First-principles data

| Formula | System | Theory | Remark | Thermodynamically stable charge state for all Fermi levels in the In0.5Ga0.5As gap [e] |
|---|---|---|---|---|
| interstitial O near the interface of Al2O3 on cation-terminated In0.5Ga0.5As(001) | 5.8 Å into the amorphous Al2O3 from interface 1, the upper cation-terminated (001) face of In0.5Ga0.5As against Al2O3, bonded to 2 Al + 1 O at charge 0, bonded to 3 Al at charge -2 | HISS | one site in one model; shallow levels aren't counted; includes a wider rearrangement of the stack | -2 |